Calculated properties

Compound & Symmetry & Case & Functional & Remark & Result & lab value \\
\hline
Al₄Se₃S & R3m, #160 & - & PBEsol+D3 & - & cell volume per atom 24 A^3/atom & - \\
Al₄P₃As & I4̄2m, #121 & - & GGA-PBEsol & - & m_e* 0.30 m0 & - \\
W₅MoN₆ & P6̄m2, #187 & - & r²SCAN & - & density of states within about 0.4 eV of the Fermi energy 0.510 states/eV per atom & - \\
HgAl2S4 & I-4 & - & SCAN & - & m_e* 0.28 m0 & - \\
CdIn & R3̄m, #166 & - & RPBE & - & density of states at the Fermi energy 0.425 states/eV per atom; ⟨v_F⟩ 15.56 10⁵ m/s & - \\
CaIn & I4/mmm, #139 & - & PET-OMat-S (machine-learned potential) & - & ΔE_f -0.5 eV per atom & - \\
Cr₂F₅ & C2/c, #15 & - & WC & doubtful: it includes the strain energy of another functional's geometry & ΔE_f -2.4 eV per atom & - \\
rutile (TiO₂) & - & - & LDA & without LO-TO splitting & maximum zone-center phonon frequency (no LO-TO splitting) 816 1/cm & highest zone-centre phonon 826 cm⁻¹ (rutile, B2g, highest Raman-active mode) \\
MoSe₂ & - & 2D sheet & LDA & - & in-plane ⟨Y_2D⟩ 118.5 N/m & - \\
PbBeSSe & Pmm2, #25 & - & r²SCAN & - & ΔE_f -0.6 eV per atom & - \\
Sn₂S₂SeTe & P3m1, #156 & (0001) in-plane biaxial strain of +1% & LDA & - & cell volume per atom 25 A^3/atom & - \\
HfWN2 & P-6m2 & +1.12% shear strain between [0001] and [11-20] & GGA-PBEsol & - & average nearest-neighbour interatomic distance 2.166 Å; min. Hf–1NN distance 2.278 Å; longest Hf bond length in the first coordination shell 2.308 Å & - \\